- CsSnGaF₆ (P1), neutral vacant F site (VF) (site 6 of 6), pure-element reservoirs, 27-atom supercell: r²SCAN (remark: doubtful: it includes the strain energy of another functional's geometry) E_f 5.46 eV
- Ti2RuPt5 (Pbam), neutral Ti-on-Pt antisite (site 3 of 3), 32-atom cell, from the pure elements: BEEF-vdW (remark: doubtful: it includes the strain energy of another functional's geometry) E_f -0.31 eV
- Mn₃WO₆ (R3), neutral vacant Mn site (VMn) (site 2 of 3), pure-element reservoirs, 40-atom supercell: r²SCAN E_f 2.35 eV
- Zr₂TiMo₃N₆ (P312), neutral vacant Mo site (VMo) (site 2 of 3), pure-element reservoirs, 36-atom supercell: r²SCAN E_f 2.61 eV
- BaCuBi (P-6m2), neutral antisite Bi on the Cu sublattice (BiCu), pure-element reservoirs, 24-atom supercell: MACE-MPA-0 (machine-learned potential) E_f 0.03 eV
- GdFeSi (P4/nmm), neutral vacant Si site (VSi), pure-element reservoirs, 24-atom supercell: r²SCAN (remark: doubtful) E_f 2.74 eV
- Mg₁₄GaSn (Amm2), neutral antisite Ga on the Mg sublattice (GaMg) (site 2 of 7), pure-element reservoirs, 32-atom supercell: r²SCAN E_f -0.12 eV
- HfSn₃S₄Se₄ (P3m1), neutral vacant Sn site (VSn) (site 1 of 3), pure-element reservoirs, 36-atom supercell: rev-vdW-DF2 E_f 1.96 eV
- WIrRh2 (Amm2), neutral Rh vacancy (site 3 of 3), 32-atom cell, from the pure elements: PET-OMAD-S (machine-learned potential) E_f 2.72 eV
- CaCu₃S₃ (R-3), neutral vacant S site (VS), pure-element reservoirs, 28-atom supercell: SevenNet-l3i5 (machine-learned potential) E_f 1.40 eV
- Ti₃Mo₂Al (P4/mmm), neutral antisite Ti on the Mo sublattice (TiMo), pure-element reservoirs, 24-atom supercell: r²SCAN+rVV10 E_f 0.14 eV
- Cd2ZnSSe2 (Pm), neutral Cd vacancy (site 1 of 4), 48-atom cell, from the pure elements: MS0 (remark: doubtful: it includes the strain energy of another functional's geometry) E_f 3.34 eV